| Compound | Space group | Theory | Result |
|---|---|---|---|
| Ag₂Au₂Ga₃ | C2/m | r2SCAN meta-GGA | shortest Ga–Ga bond length 2.54 Å; first-neighbor distance r(Au–Ga) 2.57 Å; first-neighbor distance r(Ag–Ga) 2.78 Å |
| Sc₉Sn₃N₂ | P3̄m1 | r2SCAN meta-GGA | first-neighbor distance r(Sc–N) 2.22 Å; first-neighbor distance r(Sc–Sn) 3.15 Å |